According to HSE03, Y4Ti4Sn3Ge [I4mm] has a calculated energy band gap of 0.00 eV. According to PBEsol, Au3AgZn4 [R-3m] has a bulk modulus K of 135 GPa. According to PBEsol, YInF4 [C2/c] (cell parameters taken from ScInF4) (remark: without LO-TO splitting) has a maximum zone-center phonon frequency (no LO-TO splitting) of 532 cm⁻¹. At the PET-OMAD-S (machine-learned potential) level, TiRuIrIn [F-43m] shows a formation enthalpy of -0.51 eV/atom.